Computed values

r²SCAN predicts that an O atom (bonded to 2 In, 1 Ga and 1 Zn; 3.24 Å from the defect) at interstitial H (charge -1; as a hydroxyl; nearest metals Zn at 2.4 Å, Zn at 2.5 Å, In at 2.6 Å, Zn at 3.0 Å and Ga at 3.4 Å) in InGaZnO₄ in the amorphous state (remark: not checked against measurements; a learned potential made the glass; metals trap two of the electrons, and in HSE06 such forms are almost never as stable as charge +1; without the cell's charged background, about 0.2 eV higher per unit of positive charge; with the core hole its sign may differ) has a ΔEB(O 1s, initial state) with respect to the pristine-film O average of 0.76 eV and an initial-state O 1s core-level shift (CLS) from the same atom's binding energy in the pristine structure of 0.15 eV.